First-principles data

At the HSE06 (partly with r²SCAN force constants) + T-matrix and Boltzmann transport level, Li$_{i}$ in monoclinic hafnia (charge +1, no free-carrier scattering, averaged over directions) (remark: the same calculation in r2SCAN missed its lab check on dopants that give free carriers; the defect's scattering is probably a little low; the host's anharmonic force constants fit less well than usual; rough, as an atom is too loosely held to be harmonic) shows a 300 K lattice thermal conductivity at a defect density of 1E17 cm-3 of 13.1 W m⁻¹ K⁻¹, a lattice thermal conductivity at 300 K for a defect concentration of 1 × 10¹⁸ cm⁻³ of 13.0 W m⁻¹ K⁻¹, a lattice heat conductivity for 1 × 10¹⁹ defects per cubic centimeter at 300 K of 12.9 W m⁻¹ K⁻¹, a κ$_{L}$ at 300 K with 1 × 10²⁰ defects/cm³ of 11.8 W m⁻¹ K⁻¹ and a κ$_{lat}$(300 K) at a defect concentration of 1×10²¹ cm⁻³ of 8.06 W m⁻¹ K⁻¹.
At the HSE06 on r²SCAN geometries level, an O atom (bonded to 1 In, 1 Ga and 1 Zn at 1.92 to 2.03 Å) in a-InGaZnO (In:Ga:Zn = 1:2:1) (defect-free, quenched sample 3) (remark: such values missed their lab check; a learned potential made the glass) shows a ¹⁷O C_Q of 3.76 MHz.
At the r²SCAN+rVV10 level, a freestanding ($\bar{1}$11)-oriented monoclinic HfO$_{2}$ (P21/c) thin film with a thickness of 6 cation layers (bare, doped with 2 La for Hf and 1 O vacancy per 44 Å² cell, dopants in the middle layers) (remark: not checked against measurements) shows an energy to incorporate lanthanum from hexagonal La$_{2}$O$_{3}$ while expelling monoclinic HfO$_{2}$ of 1.098 eV per La and an unsigned change in vacuum-level step relative to the undoped film of 0.36 eV.
According to rev-vdW-DF2, the band of the bend of CH bonded to two C and Hf (the 4th highest in wavenumber of 5 such; 2 modes per cell) at the reacting site before the step O-Hf(C5H5)(NMe2)2* → O-HfH(C5H5)(NMe2)* + MeN=CH2 (earlier: HfCp(NMe2)3 binds at O-H and loses NMe2 as HNMe2) on SiO$_{2}$(101) (α-cristobalite, 4.9 single silanols/nm²) (1.6 nm² cell) (remark: such values missed their lab check in r2SCAN+rVV10) has a harmonic vibrational frequency (intensity-weighted average) of 879 cm-1.
At the ωB97M-V//PBE0-D3(BJ) level, the gas-phase reaction PdCp(allyl) + H2O → PdCp(OH) + propene (remark: not checked against measurements; the saddle lies below the separated products; the products need a change of spin; the barrier from the reactants' complex may be much higher) shows a ΔH^‡ at 298 K for one step, referenced to isolated reactants of 103.7 kJ mol⁻¹, a single-step Gibbs energy of the transition state relative to separated reactants at 298 K and 1 bar of 148 kJ mol⁻¹, a single-step Gibbs energy of the transition state relative to separated reactants at 500 K and 1 bar of 179 kJ mol⁻¹ and a single-step Gibbs energy of the transition state relative to separated reactants at 700 K and 1 bar of 209 kJ mol⁻¹.
At the r²SCAN+rVV10//rev-vdW-DF2 level, the reaction AlH2Cl* → AlH2* + Cl* on Mo(110) (remark: the same calculation in rev-vdW-DF2 missed its lab check; no saddle, as the path falls straight to the products) shows an energy barrier of the proposed pathway from the adsorbed reactant of 0.02 eV and a peak energy of the proposed reaction pathway with respect to the gaseous reactant of -3.43 eV.
At the DFT (r2SCAN) level, an O atom (bonded to 1 In and 2 Ga; 3.11 Å from the defect) at interstitial H (charge -1; as a hydroxyl; nearest metals Ga at 2.4 Å, Ga at 2.4 Å, Ga at 2.4 Å, Ga at 2.5 Å and Ga at 2.8 Å) in a-InGaZnO (In:Ga:Zn = 1:4:1) (remark: such values missed their lab check; a learned potential made the glass; it may ionize in a larger cell; metals trap two of the electrons, and in HSE06 such forms are almost never as stable as charge +1) shows a ¹⁷O C_Q of 5.35 MHz and an EFG asymmetry parameter η of 0.26.
According to harmonic transition-state theory on optB88-vdW//rev-vdW-DF2, COOH* dissociation to CO$_{2}$* + H* over the hexagonal MoSi$_{2}$(10$\bar{1}$1) surface with Si termination (remark: the same calculation in rev-vdW-DF2 missed its lab check on barriers) has a log10(k$_{rev}$/s⁻¹) at 300 °C, per site at unit coverages of 3.2.
According to one-shot HSE06 on r²SCAN+rVV10 orbitals and geometries, a freestanding Hf$_{0.5}$Zr$_{0.5}$O$_{2}$ membrane with (111) faces and 6 cation layers, derived from the polar oIII polymorph (Pca2_1) (polar axis c, Hf and Zr in alternate planes, 1×2 cell, with 2 × (OH⁻ added on the positive face and H⁺ added on the negative face) per 91 Å² cell) (remark: not checked against measurements; sensitive to the arrangement of H; the k-mesh can miss a band edge) has an ionisation energy of the positively polarised face of 7.35 eV, an IE of the P⁻ face of 6.71 eV, a P+ surface electron affinity of 2.05 eV, an electron affinity of the negative polar surface of 1.41 eV and a theoretical electronic band gap (counting any surface states) of 5.30 eV.
At the CCSD(T)//PBE0-D3(BJ) level, the gas-phase reaction Y(OtBu)3 + NH3 → Y(NH2)(OtBu)2 + tBuOH (remark: not checked against measurements) shows an enthalpy of reaction at 298 K of 84.3 kJ mol⁻¹.
At the ωB97M-V//ωB97X-D3(BJ) level, the gas-phase dissociation Mo(MeCp)(CO)2(NO)⁻ → Mo(MeCp)(CO)(NO)⁻ + CO (remark: not checked against measurements) shows a D(0 K) of 1.38 eV.
According to r²SCAN-D4//ωB97X-D3(BJ), the gas-phase dissociative ionization e⁻ + MoCp2H2 → MoCpH2⁺ (rearranged) + Cp + 2 e⁻ (remark: not checked against measurements) has a 0 K thermochemical threshold energy of 11.51 eV.
According to r²SCAN+rVV10, the reaction AsH3(g) + H* → AsH2* + H2(g) (exchange with a surface group; the molecule's H atom bonds to the surface group's H atom, and the rest of the molecule stays on the surface) at a surface P atom on H-capped GaP(001)-2×2 (one H on each dimer, 1.18 nm² cell) (remark: not checked against measurements) has a reactant adsorption energy (negative if bound) of -0.27 eV, an E(separated products) − E(separated reactants) of 0.43 eV, a reaction energy ΔE, separated reactants → adsorbed products (before desorption) of 0.38 eV and an energy needed to release the adsorbed product into the gas phase of 0.04 eV.
At the RPBE//rev-vdW-DF2 level, the bond scission of adsorbed CH$_{3}$C(CH$_{2}$)NH$_{2}$ that gives CH$_{3}$C(CH)NH$_{2}$* and H* on rhodium (111) (remark: not checked against measurements) shows a ΔE$_{rxn}$ (species adsorbed separately) of -0.13 eV.
At the DFT-LDA level, Sc-substituted m-phase Hf$_{0.5}$Zr$_{0.5}$O$_{2}$ (P21/c) with a Sc cation fraction of 12.5% and a compensating O-vacancy fraction of 3.12% (clamped to the polar phase's (111) plane at +2% biaxial strain, in its own lowest orientation, one quasi-random Hf14Zr14Sc4O62 cell) (remark: not checked against measurements) shows a theoretical electronic band gap (counting any defect levels) of 3.48 eV.
According to DFT (PBEsol), layered hexagonal (held flat) GaN with Zn on 12.5% of the cation sites and Zr on 12.5% of the cation sites (stress-free, one quasi-random Ga36Zn6Zr6N48 cell) (remark: not checked against measurements) has a unit-cell parameter a of 3.371 Å and a lattice constant c of 4.728 Å.